Calculated properties

crystal & space group & theory & magnetic moment [μB/atom] \\
\hline
AgAlSeS & Cc & r2SCAN meta-GGA & 0.0 \\
Ba₄BiAsO & I4mm & r2SCAN+rVV10 & 0.0 \\
LiFe₂Rh₃O₈ & R3m & r2SCAN+U & 0.0 \\
TiIrZn & P3̄m1 & r2SCAN meta-GGA & 0.0 \\
Na₂SnTe₄ & P2₁/c & r2SCAN meta-GGA & 0.0 \\
LaNiIO₆ & P312 & r2SCAN meta-GGA & 0.0 \\
Fe₄Al₃Si & P4/mmm & r2SCAN meta-GGA & 0.0 \\
Mn₂Pt₅Ga & Cmmm & r2SCAN meta-GGA & 1.2 \\